| Crystal | Symmetry | System | Method | Remark | Result |
|---|---|---|---|---|---|
| monoclinic C₃NbTaTi | Pm, monoclinic | - | MS2 | doubtful: it includes the strain energy of another functional's geometry | E_f -0.73 eV atom⁻¹ |
| SnVGe2 | P-4m2 | on the lattice of SnSiGe2 | PBEsol | - | net magnetic moment μ 0.21 μ_B/atom |
| tetragonal Ga₂Zr₃ | P4/mbm, tetragonal | +3% shear strain between [100] and [001] | PBEsol | - | electronic DOS in a window of about ±0.2 eV centered on the Fermi energy 1.076 states/eV per atom; strain-induced change in total energy 4.857 meV/atom; shear stress 2.670 GPa |
| rhombohedral CCrNZr | R3m, rhombohedral | -1% biaxial strain in the (0001) plane | LDA | not the ground state | electronic DOS in a window of about ±0.2 eV centered on the Fermi energy 0.676 states/eV per atom; ⟨v_F⟩ 2.652 10⁵ m/s; spin polarisation near the Fermi level 51.08 %; maximum spin magnetic moment on a single atom 1.865 μ_B |